Calculated properties

## Cu2PdSc4Mg (R-3m), (11-20) surface, film thickness 9.3 Å
HSE12s results
WF: 3.7 eV

## Al3AgNi2 (P4/mmm)
HISS results
theoretical E_gap: 0.0 eV